Computed values

compound & system & theory & remark & I$_{IR}$ per cell (E ⊥ surface) [km/mol] \\
\hline
hydroxylated α-cristobalite SiO$_{2}$(101) (single silanols, 4.9 OH/nm²) & band of the bend of OH bonded to C and Hf (mixed with the wag of CH2 bonded to C and O; twist of CH2 bonded to C and O; the higher in wavenumber of 2 such; one mode per cell) at the reacting site after the step O-HfCl3* + glycol → O-HfCl2(OCH2CH2OH)* + HCl (earlier: HfCl4 binds at O-H and loses Cl as HCl), 1.6 nm² supercell & rev-vdW-DF2 & not checked against measurements; the product may have lower forms & 9.1 \\